crystal, space group, system, theory, ε_trans along [-12-10] at ε_axial = +15% [%], ε_trans along [-12-10] at ε_axial = +17.5% [%], ε_trans along [-12-10] at ε_axial = +20% [%], ε_trans along [-12-10] at ε_axial = +22.5% [%], ε_trans along [-12-10] at ε_axial = +25% [%]
Ge, P63/mmc, "hexagonal-diamond structure, in tension along [10-10], other stresses relaxed", r²SCAN, -2.4, -2.9, -3.6, -4.4, -5.4